Calculated properties

crystal; system; theory; remark; result
a-SiO2 (4.1 OH/nm²); reaction O-H* + Ru(EtCp)(NC4H4) → O-Ru(NC4H4)* + EtCpH (Ru(EtCp)(NC4H4) = (ethylcyclopentadienyl)(pyrrolyl)ruthenium), simulation cell cross-section 1.45 nm²; HSE06-D3(BJ)//r2SCAN+rVV10; "r2SCAN+rVV10 missed its lab check on barriers; a lower path may exist; one patch of a glass that a learned potential made; the reference surface relaxed to a lower form; the slab has a lower form"; energy of the transition state with respect to the separated reactants 0.52 eV
bare ruthenium(0001); "reaction Hf(NMe2)4 → C8H23HfN4* + H* (by C-H scission; Hf(NMe2)4 = tetrakis(dimethylamido)hafnium) at a full inhibitor layer of methoxytrimethylsilane (bound by SiMe3(OMe) → SiC4H11O* + ½ H2; 2.5 per nm²), less one molecule per cell,, simulation cell cross-section 1.57 nm²"; optB88-vdW//r2SCAN+rVV10; "not checked against measurements; a higher saddle may lie on the way; an unconfirmed saddle; the inhibitors move aside, over an unknown barrier"; "energy of the transition state with respect to the separated reactants -0.69 eV; reaction barrier from the adsorbed state 0.44 eV; change in transition-state energy due to the inhibitor (inhibited − uninhibited, most favorable site on each) 2.04 eV"
amorphous SiCN:H with a hydrogen content of 39 at.% (simulation cell Si36N22C28H54); reaction Si-N + H2 → Si-H + H-N of one molecule with one Si-N bond, at one 1.73 Å bond taken as typical, where the attacked silicon bonds to 2 N and 2 C and the departing nitrogen to 1 H and 2 Si, making angles of 121° and 123° with the bond; rev-vdW-DF2 on r2SCAN+rVV10 geometries; "barely checked against measurements; the glass is a bond-switching model; probably about 0.2 eV too low, to judge by coupled cluster on molecules"; "E(TS) − E(free molecule) − E(empty glass) 2.17 eV; barrier to reaction from the molecule's energetically most favourable state beside the bond 2.20 eV"
fluorosilicate glass (SiOF) with 7 atomic percent fluorine (model composition Si36F8O68); reaction Si-F + H2O → Si-OH + HF of one molecule with one Si-F bond, cleavage of one 1.59 Å bond chosen for a low-lying transition state, between an attacked Si bonded to 1 F and 3 O and a leaving F bonded to 1 Si; PBE0-D3(BJ) on r2SCAN+rVV10 geometries; "barely checked against measurements; the glass is a bond-switching model; probably about 0.2 eV too low, to judge by coupled cluster on molecules"; "E(TS) − E(free molecule) − E(empty glass) 0.83 eV; barrier to reaction from the molecule's energetically most favourable state beside the bond 1.15 eV"
a-Si3N4 with an areal density of 4.3 per nm² for NH2 and 4.3 per nm² for NH; reaction N-H* + Hf(NMe2)4 → N-Hf(NMe2)3* + HNMe2 (Hf(NMe2)4 = tetrakis(dimethylamido)hafnium), simulation cell cross-section 1.16 nm²; r2SCAN+rVV10; "this method missed its lab check on barriers; crowded by its periodic images; its edge-sharing tetrahedra may be unusually reactive; one patch of a glass that a learned potential made; the slab has a lower form"; energy of the transition state with respect to the separated reactants -0.91 eV
Si(100)-(2×1), with one H on each dimer atom; "reaction [C4H9O3P]H* + MoO2Cl2 → [C4H9O3P]MoO2Cl* + HCl at a full inhibitor layer of butylphosphonic acid (bound by BuPO3H2 + H* → PC4H10O3* + H2; 5.1 per nm²), 1.18 nm² cell"; rev-vdW-DF2//r2SCAN+rVV10; "not checked against measurements; from a constrained structure, not a true saddle; the products lie above the transition state"; energy of the transition state with respect to the separated reactants 1.17 eV
bare W(110); "reaction [C3H8N]* + HfCp(NMe2)3 → NMe2* + [C3H8N]Hf(C5H5)(NMe2)2* (HfCp(NMe2)3 = (cyclopentadienyl)tris(dimethylamido)hafnium) at a full inhibitor layer of trimethylamine (bound by NMe3 → C3H8N* + ½ H2; 3.4 per nm²), 1.48 nm² cell"; optB88-vdW//r2SCAN+rVV10; "not checked against measurements; from a constrained structure, not a true saddle"; "energy of the transition state with respect to the separated reactants 2.52 eV; reaction barrier from the adsorbed state 3.39 eV"
disordered RuO2 layer on Ru(0001), with 3.8 OH per nm² (a model of ruthenium's native oxide); "reaction Ru(tmm)(CO)3 → Ru(tmm)(CO)2* + CO (Ru(tmm)(CO)3 = tricarbonyl(trimethylenemethane)ruthenium) at a full inhibitor layer of bis(dimethylamino)dimethylsilane (bound by SiMe2(NMe2)2 + H* → SiC4H12N* + C2H7N; 1.9 per nm²), 1.57 nm² cell"; rev-vdW-DF2//r2SCAN+rVV10; "not checked against measurements; a spectator ligand has slipped on or left its metal; from a constrained structure, not a true saddle; its electronic state is in doubt; one patch of a glass that a learned potential made; the constraint may raise the top; the true top may be higher"; "energy of the transition state with respect to the separated reactants 2.50 eV; reaction barrier from the adsorbed state 2.97 eV; change in transition-state energy due to the inhibitor (inhibited − uninhibited, most favorable site on each) 1.92 eV"